PBEsol run on zinc metatitanate (ZnTiO3) in Cmc21 (remark: doubtful) finished: hole conductivity effective mass (directional harmonic mean) = 1.738 m_0
r2SCAN run on ordered AlAs0.2Sb0.8 in R3m finished: electron band mass = 0.15 m_0
r2SCAN run on Ge2Pd in Pnnm finished: dimensionless electron–phonon coupling λel-ph = 0.469, electronic mean free path at T = 300 K = 7.347 nm
PET-OMAD-S (machine-learned potential) run on Cu5Ru in R32 finished: lowest q = 0 optical phonon frequency ν_opt (minus sign if imaginary) = 106.8 cm⁻¹
r2SCAN run on InGa3NAs3 in Pm, +3% biaxial strain in the (010) plane finished: calculated E_gap = 0.0 eV
SOGGA11 run on Cl4HgPb2 in C2/m (remark: doubtful: it includes the strain energy of another functional's geometry) finished: ΔEf = -0.8 eV per atom
rev-vdW-DF2 run on N2VW in P-6 finished: mean density of states in a window of roughly ±0.4 eV centred on EF = 0.477 states/eV per atom
SevenNet-l3i5 (machine-learned potential) run on As3CdGeIn2Sb in Cm, [010] axis strained uniaxially by -0.75% finished: strain energy Es = 0.257 meV atom⁻¹, tension-positive uniaxial stress = -0.369 GPa
PBEsol run on Hf4BN3 in Pm-3m finished: V/N = 12 Å³/atom
r2SCAN run on AgB2CuS2Se2 in C2, under biaxial strain of -0.8% in the (010) plane finished: low-frequency dielectric constant = 10
PBEsol run on AlPbRe in P4/nmm finished: mean density of states in a window of roughly ±0.2 eV centred on EF = 0.635 states/eV per atom, C11 = 122.7 GPa, C12 = 134.2 GPa, C13 = 45.23 GPa, C33 = 88.52 GPa, C44 = 19.17 GPa
r2SCAN run on CGe3Si2 in I-4m2, under biaxial strain of +0.5% in the (001) plane finished: calculated E_gap = 0.0 eV
PBEsol run on AlAs2Ga2P in P3m1, +1.5% (0001) biaxial strain, out-of-plane dimension fixed finished: strain energy Es = 5.373 meV atom⁻¹, mean in-plane stress σ∥ (positive = tensile) = 2.662 GPa
vdW-DF-cx run on Au2GaSrZn in I-4m2 finished: V/N = 21 Å³/atom
EAM (force field) run on D022 titanium trialuminide (remark: doubtful: it relaxed to a cell whose proportions differ from the given one's by over 8%; without LO-TO splitting) finished: highest optical phonon frequency at Γ = 286 cm⁻¹
HSE06 run on half-Heusler LuNiSb, pressurized to 2 GPa finished: calculated E_gap = 0.4 eV
LDA run on FO3SeTl in P21/m finished: electron band mass = 0.71 m_0
r2SCAN run on As2CdP2PbSr4 in Pm finished: density = 4.826 g cm⁻³, mean nearest-neighbour distance = 2.778 Å, length of lattice vector a = 7.896 Å, lattice parameter b = 4.366 Å, unit-cell edge length c = 9.365 Å, β angle of the conventional unit cell = 110.0 °
PBEsol run on PdV in Pmma, [100] axis strained uniaxially by +1.5% finished: lowest q = 0 optical phonon frequency ν_opt (minus sign if imaginary) = 74.22 cm⁻¹
HSE06+D3(BJ) run on Au2OP2Se3 in Cm finished: lowest q = 0 optical phonon frequency ν_opt (minus sign if imaginary) = 51.32 cm⁻¹
MEAM (force field) run on Mn5Ni in P-62m finished: C44 = 38.52 GPa, isotropic Poisson ratio (VRH) = 0.356, polycrystalline P-wave velocity = 5.158 km s⁻¹, transverse sound velocity vt of the polycrystalline aggregate = 2.440 km s⁻¹, θD from elastic constants = 354.7 K
r2SCAN run on LaO8TaTi2 in I-4m2 finished: lowest q = 0 optical phonon frequency ν_opt (minus sign if imaginary) = 92.90 cm⁻¹, mean κ_lat (T = 300 K) = 2.776 W/(m·K), phonon thermal conductivity along the c-axis at 300 K = 2.906 W/(m·K), mean κ_lat of the monoisotopic crystal at T = 300 K = 2.777 W/(m·K)
r2SCAN run on N3Ta2W in P-62c, cell parameters taken from Ta2NbN3 (remark: without LO-TO splitting) finished: highest optical phonon frequency at Γ = 671 cm⁻¹
EAM (force field) run on Ni3Ti4 in P6/mmm finished: C44 = 24.87 GPa, isotropic Poisson ratio (VRH) = 0.332, polycrystalline P-wave velocity = 5.651 km s⁻¹, transverse sound velocity vt of the polycrystalline aggregate = 2.832 km s⁻¹, θD from elastic constants = 387.5 K